First-principles data

crystal & method & shortest distance across [Å] & interface dipole [eV] \\
\hline
P63/mcm Sc5Si3(10-10) on Pmc21 InGaN2(100) [wurtzite (11-20)] & r²SCAN+rVV10 & 2.00 & -0.686 \\